Calculated properties

| compound | space group | theory | remark | average volume per atom [Å³/atom] |
|---|---|---|---|---|
| AlIr | P4/mmm | PBEsol | - | 13.4 |
| MgLaAuGa | F-43m | LDA | - | 21.4 |
| BAl3Sb4 | R3m | LDA | - | 26.0 |
| Cd2Si2PSbAs2 | C2 | r²SCAN | - | 24.7 |
| SiTeH2 | Cm | SCAN+rVV10 | doubtful: it relaxed to a cell whose proportions differ from the given one's by over 8% | 23.9 |
| ordered Ba0.5Sr0.5SbAs | Pm | PBEsol | - | 29.5 |
| Ba5Sb3P | Cmc2_1 | r²SCAN | - | 39.7 |
| AlRbSbH | P3m1 | HSE06 | - | 27.0 |
| AsNO | Cc | N12 | - | 15.3 |
| Y2SeSTe | Imm2 | PBEsol | - | 30.0 |
| VZnF6 | P312 | MACE-MPA-0 (machine-learned potential) | - | 12.8 |
| Cr2La2O3Se2 | I4/mmm | PET-OMat-S (machine-learned potential) | not the ground state | 18.3 |
| Pb2AuNi | P-3m1 | LDA | - | 20.7 |
| vacancy-ordered double perovskite HfRb2Cl6 | Fm-3m | PBEsol | - | 28.5 |
| W2MoC2Si | Amm2 | MACE-MPA-0 (machine-learned potential) | - | 12.3 |
| BaGd2O3 | C2/m | PBEsol | - | 15.8 |